Relaxed structures from a DFT study of the reaction Co(CH2CHCH2)(CO)3* → Co(CH2CHCH2)(CO)2* + CO* on Co/Si-terminated CoSi(100) precovered with 6.4 Cl per nm²

They can include metastable forms and reference structures, such as a clean host or a free molecule. Learned potentials proposed many of the starting structures, and made any amorphous part.

A slab (Cl10Co64Si64), relaxed in rev-vdW-DF2 with the first 64 atoms held:
138
Lattice="12.4992 0 0 0 12.4992 0 0 0 25" pbc="T T F"
Co 0 2.219 6
Co 6.25 2.219 6
Co 3.125 5.344 6
Co 9.374 5.344 6
Co 0 8.469 6
Co 6.25 8.469 6
Co 3.125 11.594 6
Co 9.374 11.594 6
Si 0.983 0 6.055
Si 7.232 0 6.055
Si 4.107 3.125 6.055
Si 10.357 3.125 6.055
Si 0.983 6.25 6.055
Si 7.232 6.25 6.055
Si 4.107 9.374 6.055
Si 10.357 9.374 6.055
Si 4.687 0.58 6.874
Si 10.937 0.58 6.874
Co 2.468 1.562 6.929
Co 8.718 1.562 6.929
Si 1.562 3.704 6.874
Si 7.812 3.704 6.874
Co 5.593 4.687 6.929
Co 11.842 4.687 6.929
Si 4.687 6.829 6.874
Si 10.937 6.829 6.874
Co 2.468 7.812 6.929
Co 8.718 7.812 6.929
Si 1.562 9.954 6.874
Si 7.812 9.954 6.874
Co 5.593 10.937 6.929
Co 11.842 10.937 6.929
Co 4.687 2.468 8.21
Co 10.937 2.468 8.21
Co 1.562 5.593 8.21
Co 7.812 5.593 8.21
Co 4.687 8.718 8.21
Co 10.937 8.718 8.21
Co 1.562 11.842 8.21
Co 7.812 11.842 8.21
Si 0.58 1.562 8.264
Si 6.829 1.562 8.264
Si 3.704 4.687 8.264
Si 9.954 4.687 8.264
Si 0.58 7.812 8.264
Si 6.829 7.812 8.264
Si 3.704 10.937 8.264
Si 9.954 10.937 8.264
Co 5.344 0 9.139
Co 11.594 0 9.139
Si 3.125 0.983 9.084
Si 9.374 0.983 9.084
Co 2.219 3.125 9.139
Co 8.469 3.125 9.139
Si 0 4.107 9.084
Si 6.25 4.107 9.084
Co 5.344 6.25 9.139
Co 11.594 6.25 9.139
Si 3.125 7.232 9.084
Si 9.374 7.232 9.084
Co 2.219 9.374 9.139
Co 8.469 9.374 9.139
Si 0 10.357 9.084
Si 6.25 10.357 9.084
Co 0.015 2.222 10.413
Co 6.279 2.247 10.412
Co 3.141 5.346 10.434
Co 9.386 5.348 10.414
Co 0.018 8.465 10.416
Co 6.269 8.467 10.419
Co 3.145 11.579 10.426
Co 9.397 11.599 10.407
Si 7.239 0.003 10.476
Si 4.112 3.127 10.489
Si 10.366 3.122 10.472
Si 0.985 6.229 10.497
Si 7.232 6.256 10.505
Si 4.116 9.36 10.486
Si 10.364 9.366 10.463
Si 0.995 12.491 10.475
Si 4.714 0.547 11.302
Si 10.943 0.551 11.317
Co 2.491 1.513 11.324
Co 8.708 1.562 11.315
Si 1.564 3.672 11.333
Si 7.847 3.695 11.317
Co 11.862 4.649 11.335
Si 4.712 6.815 11.335
Si 10.936 6.792 11.32
Co 2.486 7.772 11.349
Co 8.713 7.81 11.328
Si 1.577 9.93 11.325
Si 7.838 9.937 11.308
Co 5.629 10.895 11.342
Co 11.863 10.919 11.301
Co 5.6 4.693 11.426
Co 10.953 8.715 12.55
Co 10.952 2.442 12.55
Co 4.74 2.45 12.552
Co 1.57 5.598 12.628
Co 7.847 5.602 12.611
Co 4.718 8.713 12.579
Co 1.595 11.88 12.59
Co 7.871 11.862 12.571
Si 6.845 1.523 12.829
Si 0.561 1.557 12.773
Si 9.967 4.624 12.775
Si 3.672 4.653 12.771
Si 0.559 7.767 12.778
Si 3.686 10.899 12.769
Si 9.976 10.894 12.751
Si 6.859 7.786 12.944
Co 2.243 3.021 13.407
Co 11.587 6.133 13.438
Co 5.345 12.416 13.428
Si 3.267 0.896 13.541
Si 9.451 0.895 13.545
Co 8.508 2.996 13.534
Si 6.396 3.978 13.538
Si 9.437 7.167 13.548
Co 2.191 9.299 13.463
Co 8.517 9.284 13.509
Si 0.088 10.279 13.464
Si 6.397 10.288 13.531
Co 11.614 12.357 13.479
Co 5.32 6.216 13.606
Si 3.167 7.129 13.555
Si 0.128 4.022 13.732
Cl 5.988 7.465 15.32
Cl 10.536 0.274 15.422
Cl 2.567 1.732 15.442
Cl 5.373 4.283 15.393
Cl 10.485 6.586 15.414
Cl 5.646 11.152 15.41
Cl 2.482 8.056 15.456
Cl 8.806 9.64 15.627
Cl 8.603 3.21 15.674
Cl 12.212 3.662 15.763
